Simulation summary

r2SCAN+rVV10 run on Cd5Mn3I16 (C2) finished: ΔH_f = -0.70 eV atom⁻¹
PBEsol+U+V run on NaFeO2 (C2), element: Fe finished: average linear-response Hubbard U = 6.18 eV, metal–ligand Hubbard ⟨V⟩ (LR) = 1.42 eV, d-projected weight at the valence-band maximum (VBM) within PBEsol+U+V = 14 %
r2SCAN meta-GGA run on CsSnI3 (C2/m) finished: net spin moment = 0.00 μ_B/atom
r2SCAN+U run on CoVO3(PO4) (P21), element: Li finished: average Li insertion potential = 5.48 V, specific capacity Q at full Li insertion = 103 mAh/g
HSE06 hybrid DFT run on Ba3BiN (Pm-3m) finished: computed band gap = 0.51 eV
r2SCAN meta-GGA run on ZrAlB (Cmcm) finished: ΔH_f = -0.60 eV atom⁻¹
r2SCAN+rVV10 run on KTl5S3 (Cm) finished: mass density = 7.28 g/cc, E_hull (compound itself excluded from the hull) = 3 meV per atom, atomization energy per atom = 3.00 eV atom⁻¹
HSE06 hybrid DFT run on Li15Lu16AuO32 (Cm) finished: cell volume per atom = 11.9 Å³/atom
r2SCAN meta-GGA run on KBS3 (P21/c) finished: shear modulus = 12 GPa, Young modulus = 31 GPa
HSE06 hybrid DFT run on Ag2RuTaO6 (R-3) finished: site magnetic moment (max.) = 1.53 μB, spontaneous magnetization = 0.00 T, magnetic energy difference ΔE = E_other − E_FM (lowest-energy other order) = -92 meV per magnetic atom
r2SCAN+U fit to orders run on KMo2F7 (Fm-3m), transition: Néel finished: MFA antiferromagnetic transition temperature T_N by energy-mapping analysis = 368 K, Curie–Weiss temperature Θ_CW from exchange parameters fitted to magnetic orderings = -376 K, spin-wave bandwidth from exchange constants fitted to magnetic orderings = 64 meV, magnon speed from a fit to the energies of magnetic configurations = 22.6 km s⁻¹
DFT (PBE) run on Tl2RaF4 (I4/mmm) finished: cell volume per atom = 25.4 Å³/atom